Computed values

Au at an Mo site in a-Mo2C, mean across local environments, one per site
functional: RPBE on r2SCAN geometries
remark: not checked against measurements; a learned potential made the glass; some hops end in hardly any well; some hops differ from the host atom's; sites were chosen for an easy hop of the host's atom
difference in vacancy-mediated diffusion activation energy from Mo self-diffusion, taken as barrier difference less vacancy binding energy: -1.15 eV